Simulation summary

[DFT (r2SCAN)] low-density non-crystalline InGaZnO4 (mass density 5.24 g/cm³), O atom (bonded to 3 In and 1 Ga at 1.84 to 2.54 Å), pristine, quenched model 8 (remark: such values missed their lab check; a learned potential made the glass): electric quadrupole coupling constant C_Q of the O-17 nucleus = -2.60 MHz, EFG asymmetry parameter η = 0.73